DFT results

When a free-standing (-101) film of 16 cation layers cut from monoclinic (P21/c) HfO2 (bare) is calculated with r²SCAN+rVV10 (remark: not checked against measurements), the ECoN in cation layer 7 from the surface (mean of both sides) is 6.8 and the ECoN in cation layer 8 from the surface (mean of both sides) is 6.8.
We ran r²SCAN+rVV10 on a free-standing (001) film of 12 cation layers cut from polar orthorhombic (Pca21) Hf0.5Zr0.5O2 (polar axis c, Hf and Zr in alternate planes, 1×2 cell, with 1 × (O²⁻ added on the positive face and O²⁻ taken off on the negative face) per 53 Å² cell) (remark: not checked against measurements) and found that its effective coordination number in cation layer 7, counted from the positively polarized surface is 6.8, its effective coordination number in cation layer 8, counted from the positively polarized surface is 6.8, its effective coordination number in cation layer 9, counted from the positively polarized surface is 6.8, its effective coordination number in cation layer 10, counted from the positively polarized surface is 6.6, its effective coordination number in cation layer 11, counted from the positively polarized surface is 6.3 and its effective coordination number in cation layer 12, counted from the positively polarized surface is 4.8.